Simulation summary

DFT-PBEsol predicts that ZrSnSe2S2 (space group No. 10) (superlattice with 2/2 periodicity) has a theoretical band gap of 0.00 eV.
DFT (LDA) gives ZnMnSeS (space group No. 156) (superlattice with 2/2 periodicity) a theoretical band gap of 0.19 eV.
DFT (r2SCAN) gives NaLiTa2O6 (space group No. 146) a theoretical band gap of 3.94 eV.
PBE+rVV10L predicts that a two-dimensional (2D) nanosheet of PtSe2 has a theoretical band gap of 1.32 eV.